Simulation summary

[DFT-PBEsol] Mn6O (space group #162): density of states within about 0.2 eV of the Fermi level = 1.132 states/eV per atom, shear modulus (Hill average) = 124.0 GPa, Young's modulus (Hill average) = 327.7 GPa, elastic constant C11 = 435.5 GPa, elastic constant C12 = 216.4 GPa, elastic constant C13 = 241.6 GPa
[DFT-r2SCAN] CoPtNiSi3 (space group #25): density of states within about 0.2 eV of the Fermi level = 0.517 states/eV per atom